Calculated properties

Formula, Space group, System, Method, Energy difference ΔE with respect to the Cm arrangement having 47% dissimilar-atom pairs [meV atom⁻¹]
Cd1 Mg2 Se4 Te1 Zn2, "Cm, monoclinic", R3m order with 40% unlike pairs, DFT (PBEsol), 5.575